First-principles data

PET-OMat-S (machine-learned potential) predicts that a neutral Te vacancy in Ba2SeTe (P4/mmm) (32-atom cell, from the pure elements) has a formation energy E_f of 3.73 eV. PBEsol gives a neutral zirconium vacancy in ordered Hf0.6Zr0.2Ti0.2N (R3m) (40 atoms per supercell, pure elements as reference) a formation energy E_f of 2.83 eV. r2SCAN predicts that a neutral Cu vacancy in Li2CuAs (P-3m1) (32-atom cell, from the pure elements) has a formation energy E_f of 0.21 eV. PET-MAD-S 1.6 (machine-learned potential) predicts that a neutral titanium antisite on the tellurium site in a sheet of ordered Zr0.5Ti0.5SeTe (36 atoms per supercell, pure elements as reference) has a formation energy E_f of 2.10 eV.